Calculations on La2Rh2Ag (space group P2/m) with HSE06 yield a calculated bandgap of 0.00 eV.
With MACE-MPA-0 (machine-learned potential), we obtain for CaRuPtSi₂ (space group I-4m2) (remark: without LO-TO splitting) a highest phonon wavenumber at q = 0 (without LO–TO splitting) of 366 cm⁻¹.
Calculations on TaIr₂Cu (space group I4/mmm) (+1.6% biaxial strain in (001), no Poisson relaxation) with r2SCAN yield an average nearest-neighbor distance of 2.716 angstrom, a shortest bond length from Ir to its first coordination sphere of 2.716 angstrom and a maximum first-shell Ir–neighbour separation r_max of 2.882 angstrom.
Calculations on TaRu4Al3 (space group Pmmm) with SCAN yield a volume of 13.7 Å3/atom.
With r2SCAN, we obtain for YCoAl₂ (space group Cmcm) an a-axis lattice constant of 4.003 angstrom, a b-axis length of 10.16 angstrom, a cell length c of 6.947 angstrom, a density ρ of 4.745 g/cm3, an average nearest-neighbor distance of 2.536 angstrom and a shortest bond length from Al to its first coordination sphere of 2.453 angstrom.
Calculations on TiAu5 (space group Cmmm) with HISS yield a density of states N(E) averaged over approximately EF ± 0.2 eV of 0.292 states/eV per atom, an electron spin polarization in an energy window around EF of 3.04 % and a largest local magnetic moment (spin contribution) of 1.004 μ_B.
With PET-OMat-S (machine-learned potential), we obtain for Ta₄Ni₃ (space group P6/mmm) a volume of 14.8 Å3/atom.
With PBEsol+DMFT, we obtain for V₃Nb₃Pt₂ (space group R32) a largest lasting magnetic moment of any d shell in the paramagnetic regime of 0.494 μ_B, a largest instantaneous d-electron local moment of 1.946 μ_B and a mass enhancement m*/m of 1.339.
Calculations on Mg3ZnTe4 (space group P-43m) (+4.5% biaxial strain in the (111) plane) with PET-OMAD-S (machine-learned potential) yield a volume of 33.7 Å3/atom.
With r2SCAN, we obtain for FeNi₄ (space group Immm) a volume of 10.8 Å3/atom.
With r2SCAN, we obtain for BaAuIn (space group P-6m2) (remark: without LO-TO splitting) a highest phonon wavenumber at q = 0 (without LO–TO splitting) of 129 cm⁻¹.
Calculations on Hf2NiSi2 (space group Immm) (on the lattice of Hf2PdSi2) with r2SCAN (remark: without LO-TO splitting) yield a highest phonon wavenumber at q = 0 (without LO–TO splitting) of 343 cm⁻¹.
With HISS, we obtain for Pb₄Hg₂SnTe₇ (space group R3m) (remark: doubtful: so small a gap may close between the k-points) a calculated bandgap of 0.02 eV.
With r2SCAN, we obtain for Nb3CrMo4 (space group P4/mmm) a density ρ of 9.307 g/cm3, an average nearest-neighbor distance of 2.726 angstrom, an a-axis lattice constant of 3.167 angstrom, a cell length c of 12.71 angstrom and a ⟨d⟩ from the Cr site to its 8 NNs of 2.671 angstrom.
Calculations on KNbTe₂ (space group P-6m2) with r2SCAN yield a volume of 28.4 Å3/atom.
With WC, we obtain for ScInAuAl (space group Pmmm) (remark: doubtful) an average Fermi velocity of 6.663 10⁵ m/s.
Calculations on Pb₅SSe₃Te (space group I4mm) (-0.75% uniaxial strain parallel to [001]) with r2SCAN yield a calculated bandgap of 0.64 eV.
With r2SCAN, we obtain for HfZr2TiN4 (space group P-6m2) a bulk resistivity at room temperature of 22.0 μΩ-cm.
With LDA, we obtain for CaIn₂Te₄ (space group Cccm) a direction-averaged hole mass mh (harmonic mean) of 0.376 mₑ.
Calculations on M'-LuTaO₄ (biaxially strained by -1.2% in the (100) plane) with r2SCAN yield an E_strained − E_unstrained of 2.944 meV atom⁻¹ and an average in-plane normal stress (+ tensile, − compressive) of -3.424 GPa.
Calculations on V₃B₂ (space group P4/mbm) with MS1 yield a density of states N(E) averaged over approximately EF ± 0.2 eV of 0.324 states/eV per atom.
Calculations on AlIn3N4 (space group P-43m) with PBEsol (remark: without LO-TO splitting) yield a highest phonon wavenumber at q = 0 (without LO–TO splitting) of 631 cm⁻¹.
In experiments on unstrained Ga2O3 (monoclinic, C2/m), the band gap is 4.9 eV. Calculations on Ga2O3 (space group Pbcn) (+1% biaxial strain in the (010) plane, other dimensions held) with DSH yield a calculated bandgap of 5.26 eV.
Calculations on MoRu₅Si₄ (space group P4/mmm) with PBEsol (remark: doubtful) yield a density of states N(E) averaged over approximately EF ± 0.2 eV of 0.267 states/eV per atom.
With r2SCAN, we obtain for Cr₂Ni (space group Fmmm) (with the lattice vectors of Nb₂Ni) (remark: without LO-TO splitting) a highest phonon wavenumber at q = 0 (without LO–TO splitting) of 154 cm⁻¹.
With optB88-vdW, we obtain for Au₂ZnSiTe₄ (space group I-42m) (remark: without LO-TO splitting) a highest phonon wavenumber at q = 0 (without LO–TO splitting) of 302 cm⁻¹.
With HSE06, we obtain for Ru₂PtAl₃ (space group P2/m) a volume of 13.4 Å3/atom.
Calculations on Ga₂BP₃ (space group P3m1) with PBEsol yield an enthalpy of formation of -0.19 eV atom⁻¹.
With r2SCAN, we obtain for ScGaAl₂N₄ (space group P-42m) (biaxially strained by +1% in the (001) plane) a softest optical mode frequency at q = 0 (negative if unstable) of 216.6 cm⁻¹, a direction-averaged lattice contribution to the thermal conductivity at 300 K of 68.63 W/m·K, a basal-plane (⊥ c) lattice thermal conductivity at T = 300 K of 69.70 W/m·K, a c-axis κ_lat at 300 K of 66.50 W/m·K and a Tr(κL)/3 at 300 K with zero isotopic mass variance of 70.25 W/m·K.
Calculations on HfGaAl (space group P-6m2) with PBEsol yield an enthalpy of formation of -0.37 eV atom⁻¹.
Calculations on Ti₆CuSn₂ (space group P-62m) with optB88-vdW (remark: doubtful: it includes the strain energy of another functional's geometry) yield an enthalpy of formation of -0.12 eV atom⁻¹.
With SevenNet-0 (machine-learned potential), we obtain for fcc ErH₂ (+2% biaxial strain in (110), no Poisson relaxation) an E_strained − E_unstrained of 5.169 meV atom⁻¹ and an average in-plane normal stress (+ tensile, − compressive) of 3.626 GPa.